Computed values

* Ce1 In1 Na2 Se4 in P2/m: r2SCAN+rVV10 main component Vzz of the EFG tensor at In 2.29 ×10²¹ V/m², asymmetry parameter of the electric field gradient at In 0.76, magnitude of CQ(In) 42.8 MHz, highest NQR transition frequency for In 6.79 MHz
* O5 Pu1 V1 in C2/c: r2SCAN+U m(Pu) 2.71 Bohr magnetons